DFT results

Within rev-vdW-DF2, Hf3Zr2S5Se5 (Cm) is found to have a volume of 23.6 Å3/atom. Within HSE06 hybrid DFT, rhombohedral calcium magnesium vanadium oxide CaMg₂V₂O₈ (R3m) is found to have a volume of 11.9 Å3/atom. Within MACE-MPA-0 (machine-learned potential), rhombohedral Pt-Au-Mg-Ag compound Pt₂Au₂Mg₃Ag (R-3m) is found to have a volume of 17.2 Å3/atom. Ta8Sn (I4/mmm) was studied in PET-MAD-S 1.6 (machine-learned potential), where its volume equals 18.4 Å3/atom. Hf5TiSi6 (C2) was studied in SevenNet-0 (machine-learned potential), where its volume equals 16.8 Å3/atom. Within GGA-PBEsol, YWC2 (Pnma) is found to have a volume of 12.7 Å3/atom. Within r2SCAN meta-GGA, trigonal ruthenium arsenide Ru₃As₂ (P-3m1) is found to have a volume of 15.3 Å3/atom. Fr2NiH4 (I4/mmm) was studied in GGA-PBEsol, where its volume equals 23.0 Å3/atom. Within GGA-PBEsol, monoclinic Ag₃TeS₃ (P2₁/m) is found to have a volume of 22.0 Å3/atom. Within SevenNet-0 (machine-learned potential), orthorhombic Ta-V-Pt compound TaV₃Pt₄ (Fmm2) is found to have a volume of 15.1 Å3/atom. rhombohedral Sn₆B₃O₉BrCl₂ (R3) was studied in HSE06 hybrid DFT, where its volume equals 18.9 Å3/atom. tetragonal Ba-Pt-Zn compound BaPt₂Zn₄ (P4₂/mnm) was studied in r2SCAN meta-GGA, where its volume equals 18.5 Å3/atom. Y2ScWHf3N8 (C2/m) was studied in GGA-PBEsol, where its volume equals 12.5 Å3/atom. Within r2SCAN meta-GGA, rhombohedral In₈NAs₇ (R3) is found to have a volume of 24.3 Å3/atom. monoclinic ZrNbS₃Te (Cm) was studied in r2SCAN+D3(BJ), where its volume equals 22.9 Å3/atom. triclinic CsRbHg₃Sn₂S₈ (P1) was studied in optB88-vdW, where its volume equals 29.9 Å3/atom. VRh5 (Cmmm) was studied in SevenNet-l3i5 (machine-learned potential), where its volume equals 14.1 Å3/atom. orthorhombic Zr-Pt-Ga-Al compound Zr₂Pt₂GaAl (Amm2) was studied in r2SCAN meta-GGA, where its volume equals 17.2 Å3/atom. Within rVV10, trigonal AsSCl (P3m1) is found to have a volume of 23.1 Å3/atom. Within PET-OMat-S (machine-learned potential), tetragonal Mg-La-Al compound Mg₄La₅Al (P4/mmm) is found to have a volume of 30.4 Å3/atom. Within MACE-MPA-0 (machine-learned potential), orthorhombic W-Au-Zn compound WAu₅Zn₂ (Fmmm) is found to have a volume of 16.9 Å3/atom. Hf2Zr3N5 (I4/mmm) was studied in PET-MAD-S 1.6 (machine-learned potential), where its volume equals 12.0 Å3/atom. Within PET-OMat-S (machine-learned potential), CrSbSe (P213) is found to have a volume of 22.0 Å3/atom. monoclinic Zr₄Pt₄SnGeSi₂ (Pm) was studied in HSE06 hybrid DFT, where its volume equals 19.6 Å3/atom. monoclinic potassium gold sulfide KAuS₃ (C2/c) was studied in r2SCAN meta-GGA, where its volume equals 27.2 Å3/atom. Within GGA-PBEsol, SrMgCu2P2 (C2/m) (remark: doubtful: it relaxed to a cell whose proportions differ from the given one's by over 8%) is found to have a volume of 17.2 Å3/atom. Within r2SCAN+D3(BJ), tetragonal Ba₂YO₃F (P4/nmm) is found to have a volume of 18.4 Å3/atom. Within r2SCAN meta-GGA, monoclinic Al₃BAsP₃ (Cm) is found to have a volume of 18.7 Å3/atom. tetragonal Ta-Mn-Al compound TaMn₄Al₃ (P4/mmm) was studied in r2SCAN meta-GGA, where its volume equals 14.4 Å3/atom. orthorhombic hafnium tungsten titanium oxide HfW₂TiO₈ (Imm2) was studied in r2SCAN meta-GGA, where its volume equals 11.4 Å3/atom. monoclinic nickel germanide Ni₃Ge₄ (C2/m) was studied in GGA-PBEsol, where its volume equals 14.2 Å3/atom. Within GGA-PBEsol, Ni4Cu4AlIn5 (Amm2) is found to have a volume of 14.4 Å3/atom.